First-principles data

## Pb4Te3Se (Pm-3m)
MACE-MPA-0 (machine-learned potential) results
remark: doubtful: the cell and its end members may not have kept one structure
PbSe–PbTe mixing energy (Fm-3m endmembers as reference): 24.25 meV/atom